PBEsol0 gives tetragonal Ca$_{4}$BiTe$_{2}$Br (I4/mmm) (at 1 GPa) a lowest zone-center optical phonon frequency (negative if imaginary) of 51.40 1/cm.
r2SCAN predicts that orthorhombic ordered Sc$_{0.25}$Ga$_{0.5}$Al$_{0.25}$N (Cmmm) (+3% biaxial strain in the (010) plane) (remark: doubtful: two programs disagree under PBEsol) has a lowest zone-center optical phonon frequency (negative if imaginary) of 111.7 1/cm.
PBEsol predicts that trigonal Ba$_{3}$Al$_{2}$WO$_{9}$ (P$\bar{3}$m1) has a lowest zone-center optical phonon frequency (negative if imaginary) of 106.5 1/cm, an average ε$_{∞}$ of 4.811, an isotropic average of the lattice thermal conductivity tensor at 300 K of 5.489 W/(m·K), a lattice contribution to the thermal conductivity normal to the c axis at 300 K of 5.274 W/(m·K), a c-axis lattice thermal conductivity at 300 K of 5.921 W/(m·K) and an isotropic average of the lattice thermal conductivity tensor at 300 K in the absence of isotopic disorder of 5.505 W/(m·K).
PET-OMat-S (machine-learned potential) predicts that orthorhombic Cu$_{2}$SiSe$_{3}$ (Imm2) (at 0.5 GPa) has a lowest zone-center optical phonon frequency (negative if imaginary) of 55.13 1/cm.